DFT results

We ran r2SCAN+rVV10 on nickel(001)/Sr-terminated strontium hafnate (010) (remark: this method failed a lab check: a work of adhesion's change between two substrates) and found that its interfacial work of separation is 1.36 J m-2, its min(W_sep, 2γ_metal) is 1.36 J m-2 and its Young–Dupré contact angle is 122 °.
When the ZrNi3(10-10)/disilicon dinitride oxide (010) interface is calculated with r2SCAN+rVV10 (remark: this method failed a lab check: work of separation), the interfacial work of separation is 2.75 J m-2.
When the Ba3P2O8(0001)/rhombohedral gallium oxide (01-12) interface is calculated with r2SCAN+rVV10, the interfacial work of separation is 0.77 J m-2, the minimum atom–atom distance between film and substrate is 1.92 Å and the interfacial dipole is -2.39 eV.
We ran r2SCAN+rVV10 on the Ba2HfS4(110)/yttrium oxyfluoride (01-12) interface and found that its interfacial work of separation is 0.93 J m-2, its minimum atom–atom distance between film and substrate is 1.91 Å and its interfacial dipole is 1.73 eV.